DFT results

| Crystal | Space group | Method | Volume per atom [Å3/atom] |
|---|---|---|---|
| ordered KI$_{0.25}$Cl$_{0.75}$ | Pm-3m, cubic | r2SCAN meta-GGA | 35.2 |